First-principles data

When iridium substituting for silicon (site 5 of 5) in CSi [P3m1] (1 in 20) is calculated with LAK (remark: doubtful: the moment doesn't fit the electron count, so bands are partly filled on this k-mesh), the total magnetization of the cell is 0.877 Bohr magnetons and the highest spin moment of any atom is 0.416 Bohr magnetons.
We ran r2SCAN+rVV10 on a neutral Ca-on-Co antisite in CaCoC2O6 [R-3] (40-atom cell) and found that its total magnetization of the cell is 9 Bohr magnetons and its highest spin moment of any atom is 2.656 Bohr magnetons.
We ran r2SCAN+D3(BJ)-ATM on Te substituting for I (site 3 of 3) in Ti2BrI5 [Amm2] (1 in 20) (remark: doubtful: the run may have ended in a false, metastable or unconverged electronic or spin state) and found that its total magnetization of the cell is 7 Bohr magnetons and its highest spin moment of any atom is 0.922 Bohr magnetons.
We ran MS-B86bl on oxygen substituting for chlorine (1-fold site) in Cl2PtTe [P21/m] (1 in 16) and found that its total magnetization of the cell is 1 Bohr magnetons and its highest spin moment of any atom is 0.261 Bohr magnetons.
When tellurium substituting for niobium in fergusonite NbO4Y [C2/c] (1 in 8) is calculated with v2-sregTM, the total magnetization of the cell is 1.034 Bohr magnetons and the highest spin moment of any atom is 0.193 Bohr magnetons.
We ran DFT (r2SCAN) on a neutral missing gallium atom (site 3 of 5) in AlGa7P8 [Pm] (32-atom cell) (remark: doubtful: the moment doesn't fit the electron count, so bands are partly filled on this k-mesh) and found that its total magnetization of the cell is 2.852 Bohr magnetons and its highest spin moment of any atom is 0.377 Bohr magnetons.
When barium substituting for cesium in AgBr6Cs2Cu [I4/mmm] (25% Ba) is calculated with PBEsol+SOC (remark: doubtful), the total magnetization of the cell is 0.004 Bohr magnetons and the highest spin moment of any atom is 0.002 Bohr magnetons.
When iron substituting for copper (4-fold site) in Cu7O12Sr [Im-3] (1 in 14) is calculated with HISS, the total magnetization of the cell is 11 Bohr magnetons and the highest spin moment of any atom is 3.549 Bohr magnetons.
When oxygen substituting for fluorine in F6NiRh [R-3] (16.7% O) is calculated with optB88-vdW (remark: doubtful: a missing or small moment may come from starting with too little spin, or none), the total magnetization of the cell is 2 Bohr magnetons.
When gold substituting for magnesium in MgS4Zn3 [I-42m] (1 in 4) is calculated with DFT (LDA) (remark: doubtful), the total magnetization of the cell is 0.102 Bohr magnetons and the highest spin moment of any atom is 0.026 Bohr magnetons.
When cerium substituting for lutetium in M'-LuO4Ta [P2/c] (1 in 4) is calculated with PBEsol+U, the total magnetization of the cell is 1 Bohr magnetons and the highest spin moment of any atom is 0.977 Bohr magnetons.
We ran TASK on mercury substituting for aluminum (site 4 of 6) in Al6AsP3Sb2 [P3m1] (1 in 18) (remark: doubtful: the moment doesn't fit the electron count, so bands are partly filled on this k-mesh) and found that its total magnetization of the cell is 0.576 Bohr magnetons and its highest spin moment of any atom is 0.071 Bohr magnetons.
We ran DFT (r2SCAN) on a neutral Se vacancy (site 6 of 7) in a sheet of V2Pt3S3Se7 (30-atom cell) (remark: doubtful: the moment doesn't fit the electron count, so bands are partly filled on this k-mesh) and found that its total magnetization of the cell is 2.892 Bohr magnetons and its highest spin moment of any atom is 1.325 Bohr magnetons.
When a neutral missing hydrogen atom in Cs2H2Pd [Pnnm] (30-atom cell) is calculated with DFT (r2SCAN), the total magnetization of the cell is 1 Bohr magnetons.
We ran optB88-vdW on Ge substituting for P in CsVP2S7 [C2] (1 in 6) and found that its total magnetization of the cell is 5 Bohr magnetons and its highest spin moment of any atom is 1.764 Bohr magnetons.
When rhodium substituting for titanium in inverse perovskite InNTi3 (1 in 24) is calculated with optB88-vdW (remark: doubtful), the total magnetization of the cell is 0.067 Bohr magnetons and the highest spin moment of any atom is 0.013 Bohr magnetons.
When cobalt substituting for molybdenum in tetragonal BaMoO4 (1 in 4) is calculated with WC, the total magnetization of the cell is 2.985 Bohr magnetons and the highest spin moment of any atom is 1.545 Bohr magnetons.
When a neutral missing germanium atom in a sheet of CuGeO3 (30-atom cell) is calculated with DFT (r2SCAN) (remark: not the ground state), the total magnetization of the cell is 2 Bohr magnetons and the highest spin moment of any atom is 0.668 Bohr magnetons.
When indium substituting for vanadium in zircon-type LaO4V (1 in 6) is calculated with DFT (r2SCAN) (remark: doubtful: the moment doesn't fit the electron count, so bands are partly filled on this k-mesh), the total magnetization of the cell is 0.666 Bohr magnetons and the highest spin moment of any atom is 0.057 Bohr magnetons.
When boron substituting for germanium (site 5 of 6) in GeS2 [Pc] (1 in 12) is calculated with mTASK, the total magnetization of the cell is 1 Bohr magnetons and the highest spin moment of any atom is 0.231 Bohr magnetons.
We ran LAK on zinc substituting for zirconium in cubic BaO3Zr [Pm-3m] (1 in 8) (remark: doubtful: the moment doesn't fit the electron count, so bands are partly filled on this k-mesh) and found that its total magnetization of the cell is 1.852 Bohr magnetons and its highest spin moment of any atom is 0.198 Bohr magnetons.
We ran DFT (r2SCAN) on tungsten substituting for tin in O4SnSr2 [Cmce] (1 in 4) and found that its total magnetization of the cell is 2 Bohr magnetons.
When a neutral missing titanium atom in KLaO6Ti2 [P4/mmm] (40-atom cell) is calculated with DFT (r2SCAN), the total magnetization of the cell is 3.999 Bohr magnetons and the highest spin moment of any atom is 0.787 Bohr magnetons.
We ran hybrid DFT (HSE06) on a neutral missing carbon atom in C2MnY [P63/mmc] (32-atom cell) (remark: doubtful) and found that its total magnetization of the cell is 25.85 Bohr magnetons.